Calculated properties

Mn2FePt9 (P4/mmm) was studied in SevenNet-0 (machine-learned potential), where its atomic volume equals 15.1 Å3/atom.

Within PBE+D4, CdMgS2 (R3m) is found to have an atomic volume of 23.7 Å3/atom.